Within DFT (r2SCAN), tetragonal ZrAl$_3$ is found to have a magnetic moment of 0.00 Bohr magnetons per atom. Within hybrid DFT (HSE06), Mg3BiSb (P3m1) is found to have a magnetic moment of 0.00 Bohr magnetons per atom. ZrCuSn (Pnma) was studied in DFT (r2SCAN), where its magnetic moment equals 0.00 Bohr magnetons per atom. Within DFT (r2SCAN), CaPbTi$_2$O$_6$ (Pmc2$_1$) is found to have a magnetic moment of 0.00 Bohr magnetons per atom. Within DFT (r2SCAN), ordered Mg$_{0.5}$Cd$_{0.5}$Te$_{0.5}$Se$_{0.5}$ (R3m) is found to have a magnetic moment of 0.00 Bohr magnetons per atom. Ba8Bi4O3 (C2) was studied in r2SCAN+rVV10, where its magnetic moment equals 0.07 Bohr magnetons per atom. wurtzite-stannite Cu2HgGeS4 (Pmn21) was studied in DFT (r2SCAN), where its magnetic moment equals 0.00 Bohr magnetons per atom. Within hybrid DFT (HSE06), Nb3N2 (Immm) is found to have a magnetic moment of 0.00 Bohr magnetons per atom.